Simulation summary

| Formula | Symmetry | Theory | Result |
|---|---|---|---|
| C8H14 | P2_1/c, #14 | r2SCAN+rVV10 | nearest-neighbour C–H distance 1.08 angstrom |
| RePOCl8 | Pnma, #62 | r2SCAN+rVV10 | nearest-neighbour P–O distance 1.49 angstrom; nearest-neighbour P–Cl distance 1.96 angstrom; nearest-neighbour Re–O distance 2.12 angstrom; nearest-neighbour Re–Cl distance 2.22 angstrom |
| Mg4Pt2Ag3 | C2/m | DFT (r2SCAN) | nearest-neighbour Mg–Ag distance 2.75 angstrom; nearest-neighbour Mg–Pt distance 2.75 angstrom; dNN(Ag–Ag) 2.77 angstrom |
| PdAu5Ga4 | C2/m, #12 | DFT (r2SCAN) | nearest-neighbour Pd–Ga distance 2.54 angstrom; nearest-neighbour Au–Ga distance 2.57 angstrom |